Calculations on MgLaCu2Ga2 (P-3m1) with BLYP (remark: doubtful: it includes the strain energy of another functional's geometry) yield a ΔHf of -0.35 eV atom⁻¹. Calculations on cubic MgScCu4 (#216) with MS1 (remark: doubtful: it includes the strain energy of another functional's geometry) yield a ΔHf of -0.27 eV atom⁻¹. Calculations on Rb2CdSnCl6 (R-3) with r2SCAN yield a ΔHf of -1.67 eV atom⁻¹. With HSE06, we obtain for hexagonal rubidium manganese bromide (#194) (remark: not the ground state) a ΔHf of -1.62 eV atom⁻¹. Calculations on Mg6SeS2Te3 (P31m) with HSE06 yield a ΔHf of -1.22 eV atom⁻¹. Calculations on TiCoNiCu (P4mm) with LDA (remark: doubtful: it includes the strain energy of another functional's geometry) yield a ΔHf of -0.28 eV atom⁻¹. With MACE-MPA-0 (machine-learned potential), we obtain for monoclinic Al5GaP4As2 (#8) a ΔHf of -0.55 eV atom⁻¹. With PET-MAD-S 1.6 (machine-learned potential), we obtain for Ir3Rh5Sn4 (Pm) a ΔHf of -0.23 eV atom⁻¹. With r2SCAN, we obtain for monoclinic Pt5Al (#12) a ΔHf of -0.46 eV atom⁻¹. With r2SCAN, we obtain for trigonal Nb8Co12GaSiGe2 (#156) a ΔHf of -0.25 eV atom⁻¹. Calculations on monoclinic PbGe3SSe3 (#8) with WC yield a ΔHf of -0.31 eV atom⁻¹. Calculations on monoclinic HfTa4CN3 (#8) with SG4 yield a ΔHf of -1.04 eV atom⁻¹. Calculations on orthorhombic Ca8Zn6CdIn (#65) with r2SCAN yield a ΔHf of -0.29 eV atom⁻¹. With PBEsol, we obtain for rhombohedral ordered Ga0.25Al0.75P0.75Sb0.25 (#160) a ΔHf of -0.37 eV atom⁻¹. Calculations on Sc3CuZn3Si2 (P-62m) with WC (remark: doubtful: it includes the strain energy of another functional's geometry) yield a ΔHf of -0.63 eV atom⁻¹. Calculations on tetragonal NbV3Cr2Co2 (#107) with r²SCAN+rVV10 (remark: doubtful) yield a ΔHf of -0.04 eV atom⁻¹. Calculations on monoclinic LaTl5S4 (#12) with PBEsol yield a ΔHf of -0.78 eV atom⁻¹. With PET-OMat-S (machine-learned potential), we obtain for cubic IrCoGe2 (#225) a ΔHf of -0.01 eV atom⁻¹. Calculations on wurtzite InAs (P63mc) with LDA (remark: doubtful: it includes the strain energy of another functional's geometry) yield a ΔHf of -0.20 eV atom⁻¹. Measurements on InAs (F-43m) find a formation enthalpy of -58.6 kJ/mol, or -0.304 eV/atom (298 K). With r2SCAN, we obtain for tetragonal HfRhNiZn (#119) a ΔHf of -0.62 eV atom⁻¹. With PET-OMat-S (machine-learned potential), we obtain for monoclinic AgAu3Sb (#15) a ΔHf of 0.00 eV atom⁻¹. Calculations on tetragonal RbSrCl3 (#127) with HSE06 yield a ΔHf of -2.41 eV atom⁻¹. Calculations on W2C3 (Imm2) with AM05 (remark: doubtful: it includes the strain energy of another functional's geometry) yield a ΔHf of 0.74 eV atom⁻¹. Calculations on TiPdNiAl (F-43m) with vdW-DF-cx (remark: doubtful: it includes the strain energy of another functional's geometry) yield a ΔHf of -0.67 eV atom⁻¹.